Simulation summary

r²SCAN run on a-InGaZnO₄ (cooling rate 270 K/ps), Ga atom (bonded to 5 O; to 4 O without the defect; 3.98 Å from the defect) at an O vacancy holding one H (charge -1; as H on metal; the missing O was bonded to 1 In and 3 Zn; nearest metals In at 1.6 Å, In at 1.8 Å, Zn at 2.0 Å, Zn at 3.6 Å and In at 3.9 Å) (remark: such values missed their lab check; a learned potential made the glass; metals trap two of the electrons, and in HSE06 such forms are almost never as stable as charge +1; includes a lasting rearrangement of the glass; the sign means little, as η is near 1) finished: ⁷¹Ga C_Q = 19.5 MHz, asymmetry η_Q of the quadrupole coupling tensor = 0.90